Simulation summary

Within r2SCAN+rVV10//rev-vdW-DF2, dissociation of adsorbed AlH3Cl into AlH3* and Cl* on Al-terminated θ-CuAl2(001) (remark: this method puts whole depositions too far uphill) is found to have a ΔE_rxn (species adsorbed separately) of 0.28 eV.

The reaction Ru(tmm)(CO)3 → C7H5O3Ru* + H* (by C-H scission; Ru(tmm)(CO)3 = tricarbonyl(trimethylenemethane)ruthenium) on clean (111) facet of Pt (A = 1.07 nm² per cell) was studied in optB88-vdW//r2SCAN+rVV10 (remark: not checked against measurements; its electronic state is in doubt), where its ΔE_rxn (separated reactants → adsorbed products) equals -2.78 eV.

Within HSE06-D3(BJ)//r2SCAN+rVV10, the etch step *HfCl3 + *O + HF(g) + H2O(g) → *HfCl3-F + *O-H + H2O(g) (HF splitting its H-F bond over HfCl3 and O, with H2O as the proton's relay) on chlorinated monoclinic HfO2(-111), with 2.3 terminal Cl and 6.9 bridging Cl per nm² (1.31 nm² cell) (remark: not checked against measurements; includes the strain of a crowded layer) is found to have an overall reaction energy, separated reactants to separated products of 0.44 eV and an overall reaction energy at the most favorable site found, separated reactants to separated products of -0.28 eV.

Within r2SCAN+rVV10, the reaction O-H* + (O)2Sn(NMe2)2* → (O)3Sn(NMe2)* + HNMe2 (later ligand exchange; following O-H* + Sn(NMe2)4 → O-Sn(NMe2)3* + HNMe2 and then O-H* + O-Sn(NMe2)3* → (O)2Sn(NMe2)2* + HNMe2; the grafted Sn is bonded to two O of the surface) on hydroxylated rutile SnO2(110) with 4.7 terminal OH and 4.7 bridging OH per nm² (A = 1.29 nm² per surface cell) (remark: not checked against measurements; charge probably enters the slab's conduction band, so it's sensitive to the k-mesh and method; sensitive to the slab's thickness; the proton has already passed before the step; the starting fragment isn't quite the equation's) is found to have a ΔE_rxn (adsorbed products, before desorption) of 1.47 eV and a desorption energy E_des (gaseous product) of 0.52 eV.

the reaction TiNI* + H* → TiN* + HI* on N/Ti-terminated TiN(100) was studied in r2SCAN+rVV10//rev-vdW-DF2 (remark: this method puts whole depositions too far uphill), where its ΔE_rxn (species adsorbed separately) equals 2.73 eV.

The reaction Hf(NMe2)4 → C8H23HfN4* + H* (by C-H scission; Hf(NMe2)4 = tetrakis(dimethylamido)hafnium) at a full inhibitor layer of acetylacetone (enol) (bound by Hacac → C5H7O2* + H*; 2.6 per nm²) on bare TiSi2 (C54) (001) (A = 1.57 nm² per cell) was studied in r2SCAN+rVV10 (remark: not checked against measurements; other bonds change too; the slab has a lower form), where its ΔE_rxn (separated reactants → adsorbed products) equals -0.41 eV.

Within r2SCAN+rVV10//rev-vdW-DF2, the elementary step CH3F* + * → CH3* + F* on CoSi2(111) with Si termination (remark: not checked against measurements) is found to have a ΔE_rxn (species adsorbed separately) of -2.20 eV.

the reaction Ta(CH3O)* + H* → Ta* + CH3OH* on Si-terminated TaSi2(10-12) was studied in optB88-vdW//rev-vdW-DF2 (remark: this method puts whole depositions too far uphill), where its ΔE_rxn (species adsorbed separately) equals 2.20 eV.